Calculated properties

crystal  system  method  remark  C_Q(¹⁷O) [MHz]  EFG tensor asymmetry
amorphous In-Ga oxide (In:Ga = 1:2)  O atom (bonded to 2 In and 2 Ga; 2.68 Å from the defect) at an O vacancy holding one H (charge -1; as H on metal; the missing O was bonded to 3 Ga; nearest metals Ga at 1.9 Å, Ga at 2.2 Å, Ga at 2.5 Å, Ga at 2.5 Å and Ga at 2.9 Å)  r²SCAN  such values missed their lab check; a learned potential made the glass; metals trap two of the electrons, and in HSE06 such forms are almost never as stable as charge +1; includes a lasting rearrangement of the glass  -1.94  0.40